Calculated properties

Q: What does r2SCAN+rVV10 give for orthorhombic BiSr₂Se₄ (No. 55)?
A: The worst-axis resistivity scaling figure of merit ρ_0 × λ is 53.1 ×10⁻¹⁶ Ω m².

Q: What does r2SCAN give for hexagonal SnSc₂ (No. 194)?
A: The worst-axis resistivity scaling figure of merit ρ_0 × λ is 32.2 ×10⁻¹⁶ Ω m² and the transport spin polarization P_t is 7 %.

Task: estimate the r2SCAN result for BaSrAg5Al5 (Amm2).
Answer: worst-axis resistivity scaling figure of merit ρ_0 × λ 29.9 ×10⁻¹⁶ Ω m²

Task: estimate the r2SCAN result for tetragonal SnCu₄BaP₂ (No. 123).
Answer: worst-axis resistivity scaling figure of merit ρ_0 × λ 26.3 ×10⁻¹⁶ Ω m²